{"formula": "a free-standing (010) film of 8 cation layers cut from monoclinic (P21/c) Hf0.5Zr0.5O2", "case": "Hf and Zr in alternate planes, bare", "xc": "r²SCAN+rVV10", "remark": "not checked against measurements", "distance between cation planes 7 and 8, counting from the side with the higher vacuum potential [Å]": 2.398}
{"formula": "Pca2_1 HfO2 (011) slab in vacuum (8 cation layers)", "case": "c-axis polarization, 3 HF added to each side of the slab, in-plane cell area 37 Å²", "xc": "r²SCAN+rVV10", "remark": "not checked against measurements", "cation layer 7–8 spacing (numbering from the +P face) [Å]": 1.743}
{"formula": "Pca2_1 ZrO2 (011) slab in vacuum (8 cation layers)", "case": "c is the polar axis, 3 O exchanged for 2 N, 1× per 38 Å² on each surface", "xc": "r²SCAN+rVV10", "remark": "not checked against measurements; it may have no barrier to the lower form; only metastable", "cation layer 7–8 spacing (numbering from the +P face) [Å]": 1.656}